First-principles data

- L21 TiRh2Mn: DFT-r2SCAN formation energy -0.8 eV/atom
- In2B2NSb3 [P3m1]: DFT-HSE06 formation energy 0.3 eV/atom
- Hf2TiSi6 [C222]: SevenNet-0 (machine-learned potential) formation energy -0.6 eV/atom
- Al2Nb3Ti3C4 [P3m1]: DFT-r2SCAN formation energy -0.8 eV/atom
- Sn3CoRe2 [Cmmm]: DFT (LDA) formation energy 0.2 eV/atom
- RhKO2 [P63/mmc]: MS2 (remark: doubtful: it includes the strain energy of another functional's geometry) formation energy -1.2 eV/atom
- VZrAs2 [P63mc]: DFT-HSE06 (remark: not the ground state) formation energy -1.1 eV/atom
- Mg4ZnTe5 [R3m]: vdW-DF2 formation energy -0.9 eV/atom